Simulation summary

According to HSE06, LiSrAs (P4/nmm) has a formation energy per atom of -1.15 eV atom⁻¹.